| Formula | System | Method | Mean Ce–O=C bond length [Å] | Average cerium–water bond length [Å] | Number of H-bonds donated to outer-shell waters | Number of HOH···solute hydrogen bonds from the outer waters |
|---|---|---|---|---|---|---|
| [Ce(C5HF6O2)(H2O)6]2+ in water | square antiprismatic, doublet, ligand bound by 2 carbonyl O; ligand, in any protonation state: hexafluoroacetylacetonate | B3LYP-D4/C-PCM with 12 explicit outer waters | 2.492 | 2.571 | 11 | 2 |